Calculated properties

Compound & Space group & System & Functional & Remark & Result \\
\hline
low-cristobalite SiO2(101) carrying 4.9 single (Q³) SiOH groups per 100 Å² & - & reaction O-SiH3* + AcOH → O-SiH2(OAc)* + H2 (co-reactant's ligand exchange; following O-H* + SiH3(NiPr2) → O-SiH3* + HNiPr2; the grafted Si is bonded to one O of the surface), in-plane supercell area of 1.63 nm² & HSE06-D3(BJ)//r²SCAN+rVV10 & - & lowest unoccupied eigenvalue of the final-state slab (E_vac = 0, any gas-phase product removed) -1.48 eV \\
(100)-(2×1) Si0.5Ge0.5 with one Cl on each dimer atom & - & etch step (*Ge)(*Si)(*SiCl)GeCl + Cl(g) → (*Si)(*SiCl)GeCl2 + *Ge• (Cl• breaking the Ge-Ge back bond), at a site where one Ge atom starts bonded to Cl at 2.16, Si at 2.41, Si at 2.47, Ge at 2.44 Å, 1.22 nm² cell & r²SCAN+rVV10 & its electronic state is in doubt; one random arrangement of the alloy; other bonds change too; the saddle may be that of another motion; without the halogen atom's spin-orbit coupling & ΔZPE of the transition state relative to the separated reactants 0.01 eV \\
amorphous In-Ga oxide (In:Ga = 1:5) & - & O atom (bonded to 2 In and 2 Ga; 3.05 Å from the defect) at interstitial H (charge -1; as a hydroxyl; nearest metals Ga at 2.4 Å, Ga at 2.7 Å, In at 2.7 Å, Ga at 2.8 Å and In at 3.2 Å) & DFT-r2SCAN & not checked against measurements; a learned potential made the glass; it may ionize in a larger cell; metals trap two of the electrons, and in HSE06 such forms are almost never as stable as charge +1; without the cell's charged background, about 0.2 eV higher per unit of positive charge; with the core hole its sign may differ & O 1s binding energy shift in the initial-state approximation, relative to the O mean in the pristine film 0.22 eV; initial-state oxygen 1s core-electron binding energy minus that of the same atom without the defect -0.42 eV \\
rearranged form of fluorinated α-Al2O3(1-102), with terminal F and bridging F, after adsorbing 1.6 HF per nm² & - & removal of one surface atom as AlF3(g), surface area of 1.22 nm² per cell & RPBE//r²SCAN+rVV10 & not checked against measurements; a rebuilt layer, which a real surface needn't reach; an upper bound & lowest removal energy found among the sites, with any ligands supplied by the surface 2.02 eV \\
amorphous In-Ga-Zn oxide (In:Ga:Zn = 2:1:2) & - & Zn atom (bonded to 4 O; 3.52 Å from the defect) at an O vacancy holding one H (charge -1; as H on metal; the missing O was bonded to 2 In and 2 Zn; nearest metals In at 2.0 Å, Zn at 2.0 Å, In at 2.1 Å, Zn at 2.3 Å and Ga at 3.4 Å) & HSE06 on r²SCAN geometries & such values missed their lab check; a learned potential made the glass; it may ionize in a larger cell; metals trap two of the electrons, and in HSE06 such forms are almost never as stable as charge +1 & ⁶⁷Zn quadrupolar coupling constant C_Q 23.0 MHz \\
the reaction Ru(C6H6)(chd)* → Ru(cyclo[CCHCHCHCHCH])(chd)* + H* on Al-terminated RuAl(100) precovered with 22.3 Ru per nm² & - & 1.61 nm² cell, chd: 1,3-cyclohexadiene & harmonic transition-state theory on rev-vdW-DF2 & this method missed its lab check on clean surfaces' barriers; the surface itself rearranges; an adsorbate's ring lies on the surface, and has nearly left its metal; it may split as it lands; the barrier may be far too high, as the path may not begin at the reactant's lowest pose; the program warned about an electronic state; the search may have missed a lower arrangement of the layer; a lower path, on which other bonds change too, may exist; the barrier may be too low, as DFT didn't follow the whole path; may be too fast, as any rise to the separated fragments isn't counted & log10 k_fwd (s⁻¹) at 200 °C -2.9; log10 k_fwd (s⁻¹) at 300 °C -0.1; log10 k_fwd (s⁻¹) at 400 °C 1.8 \\
single interstitial Co atom in a-Na2Si2O5 & - & +2 charge state, Fermi level at the middle of the gap, averaged over supercells using the most stable site in each & PBEsol on r²SCAN geometries & not checked against measurements; a learned potential made the glass & dissolution energy relative to bulk Co 2.21 eV; insertion energy relative to an isolated Co atom -3.61 eV \\
perovskite SrZrO3 with 2 K for Sr and 1 O vacancy per 8 formula units & - & lowest-energy ordering sampled, stress-free Pm structure, pseudocubic axes labeled so that a ≤ b ≤ c & PBEsol on r²SCAN+rVV10 geometries & this method missed its lab check & high-frequency dielectric constant along a 4.54; relative permittivity at optical frequencies for E ∥ b 4.59; high-frequency relative permittivity parallel to the c axis 4.49 \\
clean β-Si3N4(0001) surface & - & C atom (in C2H5Ga; bonded to 3 H and C) of reacted GaEt3 (split into C2H5Ga (on N) and 2 × C2H5 (on Si)), surface coverage 0.67 nm⁻² & r²SCAN on r²SCAN+rVV10 geometries & the surface is metastable, as it has a lower form; other products may be lower & ground-state QTAIM charge of C -0.09 e; C Bader charge (core-hole state, incl. hole charge) -1.08 e; screening electrons gained by the adsorbate with the core hole (Bader count, which overstates charge transfer) 0.25 \\
w-AlN & - & Mo replacing Al, charge -1, spin 2, about C1 symmetry, nucleus: Al with 4 N at 1.82 to 1.91 Å, 3.21 Å from the atom with the most spin & DFT-HSE06 & the isotropic part lacks core polarization & smallest-magnitude principal component of A(²⁷Al) 5.40 MHz; intermediate-magnitude principal value of the ²⁷Al hyperfine tensor 6.44 MHz; largest-magnitude principal value of the ²⁷Al hyperfine tensor 7.12 MHz \\
interstitial H near the interface of SiO2 on Si0.75Ge0.25(110) strained to Si & - & 4.3 Å into the amorphous SiO2 from interface 1, bonded to 1 Si at charge +1, bonded to 1 Si at charge -1, Fermi level at the VBM of Si0.75Ge0.25, against H2 molecules & DFT-HSE06 & one site in one model; its rebonding leaves an atom further out short of a bond; not checked against measurements & defect formation energy in charge state +1 0.78 eV; defect formation energy in charge state -1 1.63 eV \\
amorphous indium-gallium oxide (1:1 In:Ga) & - & O atom (of a hydroxyl; neighbours Ga at 1.95 Å (which has 5 O), In at 2.16 Å (5 O); H at 0.975 Å; 0.98 Å from the defect) at interstitial H (charge +1; as a hydroxyl; nearest metals Ga at 2.4 Å, Ga at 2.4 Å, In at 2.8 Å, In at 2.9 Å and Ga at 3.0 Å) & HSE06 on r²SCAN geometries & such values missed their lab check; a learned potential made the glass; includes a lasting rearrangement of the glass & nuclear quadrupole coupling constant C_Q of ¹⁷O -4.97 MHz; EFG asymmetry parameter η 0.85 \\
interstitial C near the interface of Al2O3 on 4H-SiC(0001) & - & 2.8 Å into the amorphous Al2O3 from interface 1, the Si face, (0001), of 4H-SiC against Al2O3, bonded to 1 Al + 2 O at charge +2, bonded to 2 Al + 1 H + 1 O at charge -2 & DFT-r2SCAN & one site in one model; its rebonding leaves an atom further out short of a bond; the defect moves or rebonds away from this site; the same calculation in HSE06 missed its lab check & defect level (0/-1) above EV of 4H-SiC 1.34 eV \\
rutile MgF2 & - & Se replacing F & r²SCAN with HSE06 band edges & such peaks were too low in GaN; this method missed its lab check on levels & Eem (radiative h⁺ capture, initial charge -1) 3.84 eV \\
individual copper adatom on a two-monolayer pseudomorphic nickel film on Ru(0001) & - & - & transition-state theory on RPBE with PBEsol's prefactor & not checked against measurements; the adatom is metastable, as it's lower once it enters or rearranges the surface; it's partly embedded in the top layer; the added element's arrangement is assumed; the prefactor is assumed, and may be tenfold off & adatom-surface atom exchange rate per path at 25 °C 3.1e+08 s⁻¹; adatom-surface atom exchange rate per path at 100 °C 2.2e+09 s⁻¹; adatom-surface atom exchange rate per path at 250 °C 2e+10 s⁻¹; adatom-surface atom exchange rate per path at 400 °C 6.7e+10 s⁻¹ \\
Fe_4 on Si(111):CH3, one CH3 per outermost Si atom & - & lowest-energy isomer identified, without surface reaction & rev-vdW-DF2 & the same calculation in r2SCAN+rVV10 missed its lab check; may include a change of the surface itself; an atom lies within the surface; the lowest form lies wholly beneath the top layer; a cluster reacted with the surface in this method; the flat form isn't level & energy gain per atom on clustering of isolated adatoms (positive if clustering is favorable) 0.50 eV; energy cost of splitting off one atom as an isolated adatom 1.22 eV; E/atom above the bulk metal 1.20 eV; Eb = (E_slab + n E_atom − E_cluster/slab)/n 3.84 eV; E_2 + E_2 − EN (adsorbed clusters, N the total number of atoms) 1.54 eV \\
Al(N(CH3)2)(CH3)2* → Al(CH3)2* + N(CH3)2* on the Al-terminated D0_23-ZrAl3(110) surface & - & - & harmonic transition-state theory on r²SCAN+rVV10//rev-vdW-DF2 & the same calculation in rev-vdW-DF2 missed its lab check on barriers & log10 k_fwd (s⁻¹) at 200 °C 2.1; log10 k_fwd (s⁻¹) at 300 °C 4.1; log10 k_fwd (s⁻¹) at 400 °C 5.5; log₁₀(k_−1/s⁻¹), reverse step, per site with θ = 1 for each reacting adsorbate, T = 300 °C 2.6; log10 of the reactive sticking coefficient at 300 °C 0.0 \\
a Ge vacancy near the interface of GeO2 on Ge(001) & - & 2.1 Å into the Ge from interface 1, at a site bonded to 4 Ge & DFT-HSE06 & one site in one model; one charge is only metastable; the defect moves or rebonds away from this site; includes a wider rearrangement of the stack; its rebonding leaves an atom further out short of a bond; not converged with the cell's size; this method missed its lab check; includes rebonding & ΔQ = (Σ mi ΔR_i²)^½ between charge states -2 and -4 38.4 amu^½ Å \\
a shorted capacitor of polar (Pca21) HfO2 (001) between Mo(110) electrodes & - & 8 cation planes thick, bcc Mo strained to fit the film, abrupt single-domain model, polarization counted from cubic fluorite, with 1/2 O removed for each outermost cation at its top interface, polarized away from the top interface & HSE06 band edges on the r²SCAN+rVV10 line-up & this method missed its lab check & electron barrier Φe at the interface with negative bound polarization charge 2.13 eV; EC − EF at the interface that the polarisation points towards 2.92 eV; hole Schottky barrier height with polarization pointing away from the interface 4.04 eV; hole barrier height for polarization directed toward the interface 3.25 eV \\
the gas-phase abstraction Ru(MeCp)2 + H → Ru(cyclo[C(CH2)CHCHCHCH])(MeCp) + H2 & - & - & PBE0-D3(BJ)//ωB97X-D3(BJ) & the same calculation in ωB97M-V missed its lab check on transition metals' reaction enthalpies & H(products) − H(reactants) at 298 K -41.1 kJ/mol \\
TaSi2 & P6_222 & Fe replacing Ta & RPBE on r²SCAN geometries & - & μ(Fe) 1.12 Bohr magnetons \\
decomposition of adsorbed SiOC(CH3)(CHC(CH3)(O)) to adsorbed acetylacetonate and adsorbed atomic silicon on the (100) surface of rhodium & - & acac: acetylacetonate & r²SCAN+rVV10//rev-vdW-DF2 & not checked against measurements & ΔE_rxn (species adsorbed separately) -0.23 eV \\
bare monoclinic ZrO2(-111) & - & etch step NF3(g) → 2 F (each on 1 Zr) + F (on 2 Zr) + N (on 1 O), which forms NO, with the surface's Zr-O and Zr-O parted, where the NO is held as a cation (NF3 breaking its N-F bond), 1.33 nm² cell & RPBE//r²SCAN+rVV10 & not checked against measurements & ΔE_ads before reaction (negative if bound) 0.22 eV; ΔE_rxn (separated reactants → product) -4.50 eV \\
single oxygen vacancy near the interface between (100)-oriented orthorhombic HfO2 and the amorphous SiO2 beneath it & - & 0.6 Å from interface 1 in a-SiO2, coordinated by 1 Hf and 1 Si & DFT-HSE06 & one site in one model; a metastable level; this method missed its lab check; includes rebonding & vertical transition level εv(+1 → +2) above the orthorhombic HfO2 valence band maximum 0.75 eV; relaxation energy after the vertical transition from charge +1 to +2 3.38 eV; ΔQ = (Σ mi ΔR_i²)^½ between charge states +2 and +1 13.9 amu^½ Å \\
m-HfO2 & - & Al replacing Hf neighboring a Li interstitial defect, in the q = 0 charge state & DFT-r2SCAN & - & net atomic charge from Bader analysis for one O atom 3.0 Å from the center of the defect -1.34 e; net atomic charge from Bader analysis for one Hf atom 3.1 Å from the center of the defect 2.63 e; net atomic charge from Bader analysis for one Hf atom 3.3 Å from the center of the defect 2.65 e; net atomic charge from Bader analysis for one Hf atom 3.4 Å from the center of the defect 2.64 e; average net Bader charge of 2 hafnium atoms at a distance of 3.5 Å from the defect centre 2.64 e; net atomic charge from Bader analysis for one Hf atom 3.8 Å from the center of the defect 2.63 e \\
a-InGaZnO (In:Ga:Zn = 5:1:3) & - & O atom (bonded to 2 In and 1 Ga; 2.55 Å from the defect) at an O vacancy (charge +2; the missing O was bonded to 1 In, 1 Ga and 1 Zn; nearest metals Ga at 1.8 Å, Zn at 2.1 Å, In at 2.4 Å, Zn at 3.3 Å and In at 3.4 Å) & DFT-r2SCAN & not checked against measurements; a learned potential made the glass; without the cell's charged background, about 0.2 eV higher per unit of positive charge; with the core hole its sign may differ & O 1s binding energy shift in the initial-state approximation, relative to the O mean in the pristine film 0.26 eV; initial-state oxygen 1s core-electron binding energy minus that of the same atom without the defect 0.23 eV \\
F⁻-induced scission of the Zr–O bond of Zr(OH)3-OSi(OH)3 (a model cluster for Zr silicate) in water & - & 3 additional explicit waters, etchant concentration 1 mol/L, via initial coordination of the entering group to the metal & PBE0-D3(BJ)/SMD//B3LYP-D4 & this method missed its lab check; includes the metal's uptake of water; the metal may hold too few waters; forms with a further bridge, which can be much lower, were left out & Gibbs energy ΔG of the post-reactive complex relative to the reactants at infinite separation (25 °C) -29.2 kJ/mol \\
polar orthorhombic Hf0.5Zr0.5O2 (space group Pca2_1) with 6.25% of the cations replaced by Al and 6.25% by P & - & stress-free, one Hf14Zr14Al2P2O64 SQS, monodomain, 1 = long axis, 3 = polarization direction with fluorite as the nonpolar reference & r²SCAN+rVV10 & not checked against measurements; uncertain, as one strain is very soft; functionals disagree widely & d33 piezoelectric coefficient 0.2 pm/V \\
pristine GaN(10-10) & - & ordered monolayer of the phosphonic acid C6H6F9O3P (R-PO(OH)2 → RPO3H* + H*, R = 1H,1H,2H,2H-perfluorohexyl, H* on a surface anion), 2.03 × 10¹⁴ molecules/cm², 1 per cell & optB88-vdW on rev-vdW-DF2 geometries & this kind of calculation missed its lab check; such changes were mostly too negative; protons moved, so the layer isn't quite the equation's product & coating-induced vacuum level shift without band bending 1.09 eV \\
otherwise H-passivated 3C-SiC(001)-2×1 & - & reaction PH3(g) → PH2* + H* (dissociative adsorption) at the two atoms of one dimer (bare Si and bare Si), A = 1.52 nm² per surface cell & HSE06-D3(BJ)//r²SCAN+rVV10 & not checked against measurements & adsorption energy of the reactant before it reacts (negative values mean binding) -1.39 eV; reaction energy ΔE, separated reactants → product -3.49 eV \\
(110) surface of germanium with every outermost atom terminated by a single hydrogen atom & - & etch step (*Ge)(*GeH)2Ge(OCH3) + H2O(g) → (*Ge)(*GeH)Ge(OCH3)(OH) + *GeH2 (H2O breaking the Ge-Ge chain bond), simulation cell of 1.36 nm² & r²SCAN+rVV10 & - & vibrational zero-point correction to ΔE‡ with respect to the pre-reaction adsorption complex -0.13 eV; ΔZPE (separated reactants → TS) -0.06 eV; ΔZPE for reactant adsorption 0.07 eV; zero-point energy correction to the reaction energy relative to the separated reactants 0.01 eV \\
a-InGaZnO (In:Ga:Zn = 2:1:3) & - & Zn atom (bonded to 4 O; to 5 O without the defect; 3.06 Å from the defect) at an O vacancy (charge 0; the missing O was bonded to 2 In and 2 Zn; nearest metals In at 1.3 Å, Zn at 2.1 Å, In at 2.4 Å, Zn at 3.1 Å and Zn at 3.1 Å) & HSE06 on r²SCAN geometries & such values missed their lab check; a learned potential made the glass & ⁶⁷Zn quadrupolar coupling constant C_Q -16.1 MHz \\